First-principles data

uncovered (110) face of molybdenum, surface Mo atom (bonded to H and 10 Mo, and to B of the adsorbate; 0.1 Å above the adsorbate-free surface's top heavy atom; one of 2 alike) beside the adsorbed product of the step B2H6 → H* + B2H5* (B2H6 dissociates at its B-H bond), θ = 0.89 nm⁻² by RPBE ΔSCF on r2SCAN+rVV10 geometries (remark: its lab check passed, but had no case like this; the product may have lower forms) → Mo 3d5/2 BE (vs. EF, one-point calibration to experiment) 227.73 eV, Mo 3d5/2 BE shift from the substrate signal -0.16 eV